DFT results

| crystal | symmetry | system | theory | remark | surface formation energy [J/m²] |
|---|---|---|---|---|---|
| (10-12)-oriented BaCuGe surface | P6_3/mmc | - | r2SCAN+rVV10 | - | 0.8 |
| (0001)-oriented K3Bi4Te8 surface | P-3m1 | - | r2SCAN | - | 0.1 |
| (113)-oriented ScOF surface | Fdd2 | - | r2SCAN | - | 1.1 |
| (001)-oriented CsPtGe3 surface | I4mm | another cut | r2SCAN+rVV10 | - | 0.6 |
| (0001)-oriented SrNb2CN2 surface | P-3m1 | - | PBE | - | 1.1 |
| (01-12)-oriented Li2SrO2 surface | P-3m1 | - | r2SCAN | - | 0.6 |
| (110)-oriented LaPt4In surface | F-43m | - | r2SCAN+rVV10 | - | 1.5 |
| (021)-oriented LiBa2LuSi2 surface | Pmc2_1 | - | r2SCAN+rVV10 | may be polar | 0.8 |
| (10-13)-oriented CePH surface | P6_3/mmc | - | r2SCAN+rVV10 | may be polar | 1.4 |
| (001)-oriented BaNd2CuO5 surface | P4/mbm | - | r2SCAN | - | 1.3 |
| (21-30)-oriented KIr3B2 surface | P6/mmm | - | r2SCAN | - | 1.8 |
| (01-11)-oriented ScAl3SiC4 surface | P3m1 | - | r2SCAN | may be polar | 1.9 |
| (101)-oriented marcasite-type RuAs2 surface | Pnnm | - | r2SCAN+rVV10 | - | 1.6 |
| LiPt | P-6m2 | (10-11) surface | r2SCAN | - | 1.4 |
| (001)-oriented CsPdSi surface | P4/nmm | - | r2SCAN+rVV10 | - | 0.1 |
| zinc-blende BeS | F-43m | (110) surface | r2SCAN | - | 0.7 |
| (110)-oriented AcIn surface | Pm-3m | - | r2SCAN+rVV10 | - | 0.9 |
| YbAu2 | I4/mmm | (110) surface | r2SCAN+rVV10 | - | 1.1 |
| RbPaO3 | Pm-3m | (210) surface | r2SCAN | - | 1.1 |
| (311)-oriented Ni5S8 surface | F-43m | no spin | PBE | - | 0.4 |
| Mo3P | I-42m | (110) surface | PBE | - | 1.7 |
| fluorite-type LuH2 | Fm-3m | (111) surface | PBE | - | 0.8 |
| (10-11)-oriented Mg3Ti2O5 surface | P-3m1 | - | r2SCAN | may be polar | 1.6 |
| (110)-oriented Ba2Pd2Pb surface | C2/c | - | r2SCAN | - | 0.6 |